Simulation summary

| Compound | Space group | System | Functional | Remark | Result | experiment |
|---|---|---|---|---|---|---|
| SnGeSeTe(010) surface | R3m | 8.4 Å thick layer | HSE | - | theoretical smallest direct gap 1.104 eV | - |
| Sc4InN5 | C2/m | - | r²SCAN | - | volume 11.6 Å³ per atom | - |
| cubic CdS | F-43m | - | GGA-PBEsol | - | longitudinal speed of sound in a polycrystal 4.196 km/s; transverse speed of sound in a polycrystal 1.897 km/s; elastic Debye temperature 218.3 K | CdS (P63mc): longitudinal speed of sound = 4.5 km/s (single crystal, 300 K, piezoelectrically active mode), Debye temperature = 215 K (from elastic constants, low-temperature limit, T = 0); CdS (wurtzite, P63mc): transverse speed of sound = 1.84 km/s |
| ScSbTe3 | P2/m | - | PET-OMAD-S+D3(BJ) (machine-learned potential) | - | volume 28.4 Å³ per atom | - |
| ScCu3In2O6 | C2/m | Cl_O center (site 1 of 2), sublattice concentration 1/18 | GGA-PBEsol | - | lattice constant a 5.736 Å; lattice constant b 9.965 Å; lattice constant c 6.099 Å; mean distance from the doped site to its nearest neighbour 2.181 Å; change in volume per atom 2.917 % | - |
| Fe3Au5 | P2/m | - | DFT-LDA | doubtful | density of states within about 0.4 eV of the Fermi level 0.800 states/eV per atom; spin polarisation near the Fermi level -61.06 % | - |
| InGaSe2 | P3m1 | sheet, 2 layers | r²SCAN+D3(BJ) | doubtful | ionization potential 6.04 eV | - |
| InGaAlP3 | P3m1 | Sn substituting for In, 1 in 4 | PET-OMat-S (machine-learned potential) | - | substitution energy 0.57 eV | - |